Calculated properties

compound; system; theory; remark; result
amorphous HfO2 with 6.7 OH per nm²; "H2O adsorbed on a full inhibitor layer of octylphosphonic acid (bound by OctPO3H2 + OH* → PC8H17O3* + H* + H2O; 5.0 per nm²), 1.19 nm² cell"; rev-vdW-DF2//r2SCAN+rVV10; "r2SCAN+rVV10 missed its lab check on layers' densities and losses; one patch of a glass that a learned potential made"; molecular adsorption energy (negative if bound) -0.20 eV
non-crystalline SiO2 with an areal fluorine density of 4.1 atoms nm⁻²; reaction Ru(PhEt)(Et-chd) → Ru(PhEt)* + Et-chd (Ru(PhEt)(Et-chd) = (1-ethyl-1,4-cyclohexadiene)(ethylbenzene)ruthenium), 1.45 nm² cell; rev-vdW-DF2//r2SCAN+rVV10; "r2SCAN+rVV10 missed its lab check on barriers; a higher saddle may lie on the way; a lower path may exist; a structure isn't fully relaxed; an unconfirmed saddle; one patch of a glass that a learned potential made; the slab has a lower form"; transition-state energy (relative to the separated reactants) 1.29 eV
TiN (100), bare; inhibitor layer of 1-hexene (bound by BuCHCH2 → C6H11* + ½ H2), 1.78 nm² cell; RPBE//r2SCAN+rVV10; "r2SCAN+rVV10 missed its lab check on layers' densities and losses; this layer may not form"; reaction energy per added molecule (from 0 to 0.6 per nm²) 0.84 eV
clean copper (111) surface; "HfCl4 adsorbed on a full inhibitor layer of benzoic acid (bound by PhCOOH → C7H5O2* + ½ H2; 5.4 per nm²), less one molecule per cell,, 1.48 nm² cell"; transition-state theory on optB88-vdW//r2SCAN+rVV10; "not checked against measurements; with estimated vibrations"; log10 of the rate constant of molecular desorption in s⁻¹ (150 °C) 12.2
clean ruthenium (0001) surface; "reaction Hf(NMe2)4 → Hf(NMe2)3* + NMe2* (Hf(NMe2)4 = tetrakis(dimethylamido)hafnium) at a full inhibitor layer of benzenethiol (bound by PhSH → C6H5S* + ½ H2; 1.9 per nm²), 1.57 nm² cell"; optB88-vdW//r2SCAN+rVV10; "not checked against measurements; an unconfirmed saddle; the inhibitors move aside, over an unknown barrier"; "transition-state energy (relative to the separated reactants) 0.95 eV; activation barrier (from the adsorbed state) 1.97 eV; shift of the transition-state energy by the inhibitor (inhibited less uninhibited surface, each at its best site) 3.51 eV"
bare W(110); "reaction PC4H11O3* → PC4H10O2* + HO* at a full inhibitor layer of butylphosphonic acid (bound by BuPO3H2 → PC4H10O3* + ½ H2; 5.4 per nm²), 1.48 nm² cell"; transition-state theory on r2SCAN+rVV10; "this method missed its lab check on layers' densities and losses; an unconfirmed saddle; faster ways of decomposing weren't searched; other bonds change too; the initial surface has a lower form; the product can fall back, so it assumes a further step that takes 1 s; the products may lie far above their lowest places; with estimated vibrations"; "log10 of the net rate per site in s⁻¹, ignoring competing reactions (150 °C) 0.7; log10 of the net rate per site in s⁻¹, ignoring competing reactions (250 °C) 0.6; log10 of the net rate per site in s⁻¹, ignoring competing reactions (350 °C) 0.5; log10 of the net rate per site in s⁻¹, ignoring competing reactions (450 °C) 0.4"